Computed values

Task: estimate the r2SCAN meta-GGA result for tetragonal PdZnZr4 [I422, tetragonal].
Answer: interband ε2 (3 eV) 13 and interband ε2 (5 eV) 7.9

Q: What does r2SCAN meta-GGA give for YbO [Fm-3m]?
A: The interband ε2 (3 eV) is 3.5 and the interband ε2 (5 eV) is 0.80.

Q: What does r2SCAN meta-GGA give for La3Au2Ge4 [C2/m]?
A: The interband ε2 (0.5 eV) is 32, the interband ε2 (0.75 eV) is 28, the interband ε2 (1 eV) is 25, the interband ε2 (1.25 eV) is 24, the interband ε2 (1.5 eV) is 23 and the interband ε2 (2 eV) is 17.

Q: What does r2SCAN meta-GGA give for tetragonal AgBiPd2 [P4/mmm, tetragonal]?
A: The interband ε2 (0.5 eV) is 68, the interband ε2 (0.75 eV) is 40, the interband ε2 (1 eV) is 40, the interband ε2 (1.25 eV) is 33, the interband ε2 (1.5 eV) is 24 and the interband ε2 (2 eV) is 23.

Task: estimate the r2SCAN meta-GGA result for monoclinic Ni7Si8 [P2/m, monoclinic].
Answer: interband ε2 (3 eV) 15 and interband ε2 (5 eV) 13

Task: estimate the r2SCAN meta-GGA result for cubic CNb4Zn2 [Fd-3m, cubic].
Answer: interband ε2 (0.5 eV) 78, interband ε2 (0.75 eV) 41, interband ε2 (1 eV) 43, interband ε2 (1.25 eV) 37, interband ε2 (1.5 eV) 31 and interband ε2 (2 eV) 26

Q: What does r2SCAN meta-GGA give for Ti6ZnSn [P-6m2]?
A: The interband ε2 (3 eV) is 14 and the interband ε2 (5 eV) is 7.6.

Q: What does r2SCAN meta-GGA give for hexagonal CuPd2Pt6 [P-6m2, hexagonal]?
A: The interband ε2 (3 eV) is 11 and the interband ε2 (5 eV) is 4.7.